[PET-MAD-S 1.6 (machine-learned potential)] GaAg4Au (Amm2, No. 38), Vac_Au⁰ center, vs. pure elements, 36 atoms/cell: E_f = 1.0 eV